An O atom (neighbours Ga at 1.84 Å (which has 4 O), In at 2.06 Å (4 O), In at 2.22 Å (6 O); 2.46 Å from the defect) at an O vacancy (charge +2; the missing O was bonded to 2 In and 1 Ga; nearest metals Ga at 2.1 Å, In at 2.5 Å, In at 2.5 Å, Ga at 2.6 Å and Ga at 3.3 Å) in InGaZnO4 (amorphous) was studied in LAK on r²SCAN geometries (remark: such values missed their lab check; a learned potential made the glass), where its ¹⁷O C_Q equals 5.01 MHz and its electric-field-gradient (EFG) asymmetry η equals 0.15.